RbK4I5 [I4/mmm] by r2SCAN+rVV10 => energy above hull 3 meV/atom, cohesive energy 2.87 eV/atom, density 3.29 g/cm³, formation energy with spin-orbit coupling -1.679 eV/atom
PdCoLa3 [P21/c, monoclinic] by DFT (r2SCAN) => plasma frequency 1.82 eV, rms Fermi velocity 2.06 ×10⁵ m/s, resistivity times mean free path 32.7 ×10⁻¹⁶ Ω m², lowest plasma frequency 1.63 eV, highest plasma frequency 1.99 eV, resistivity times mean free path along best axis 28.2 ×10⁻¹⁶ Ω m²
Tl2Ba4Cu2HgO10 [I4/mmm] by DFT (r2SCAN) => bulk over shear modulus 2.49, longitudinal sound speed 3.96 km/s, transverse sound speed 2.03 km/s, mean sound speed 2.27 km/s, Debye temperature 263 K, minimum lattice thermal conductivity 0.68 W/(m K)
Ti4TaRu [C2/m] by DFT (r2SCAN) => nearest neighbours (Ti–Ru) 2.53 Å, nearest neighbours (Ti–Ti) 2.70 Å, nearest neighbours (Ta–Ru) 2.76 Å